When a La4NiS3(121) slab (No. 13) (spin-paired calculation) is calculated with r2SCAN meta-GGA, the surface formation energy is 0.66 J/m2.
When rhombohedral CaUO4 is calculated with r2SCAN+rVV10, the net magnetic moment μ is 0.00 μB per atom.
When Ag3AsSe4 (No. 31) is calculated with r2SCAN+rVV10, the volumetric mass density is 6.02 g/cm³, the energy relative to competing phases is 39 meV atom⁻¹ and the cohesive energy is 3.00 eV per atom.
When CdB14As4P12 (No. 111) is calculated with DFT (PBEsol), the shear modulus μ is 101 GPa and the elastic modulus is 237 GPa.